Calculated properties

tetragonal CaTi2Ir3 (space group No. 123), (110)-oriented surface, d_slab = 8.6 Å / DFT (r2SCAN) / mean nearest-neighbour (NN) spacing: 2.633 Å / distance between the top and bottom atomic planes of the slab: 7.658 Å / closest atom–atom distance: 2.428 Å
kesterite Cu2ZnSiS4 (space group I-4) / DFT (r2SCAN) / theoretical band gap: 2.09 eV [measured: Cu2ZnSiS4 (orthorhombic, wurtzite-derived, Pmn21): band gap 2.94 eV]
tetragonal beryllium hydride (space group No. 122), (110)-oriented surface, d_slab = 13.9 Å / r2SCAN+rVV10 / surface energy per unit area: 1.04 J/m^2
Mg4Rh5Ge (space group P4/mmm), (110) surface, 6.5 Å film / DFT (PBEsol) / density of states N(E) averaged over approximately E_F ± 0.2 eV: 0.887 states/eV per atom
orthorhombic La2NiSn4 (space group No. 38) / PET-OMat-S (machine-learned potential) / heat of formation: -0.68 eV/atom
rhombohedral Ga2Al2NP3 (space group No. 160), neutral aluminum-on-phosphorus antisite (next to 3 Al and 1 Ga), 32 atoms per supercell, pure elements as reference / DFT (r2SCAN) / defect formation energy: 4.00 eV
hexagonal Ti4InN2S (space group No. 187), cadmium at the indium position, 1/4 substitution / PET-OMat-S (machine-learned potential) / energy of substitution: 0.28 eV
Hf3Ti5Ru2 (space group P1) / DFT (r2SCAN) / Hf–neighbour distance averaged over the 14 closest atoms: 3.050 Å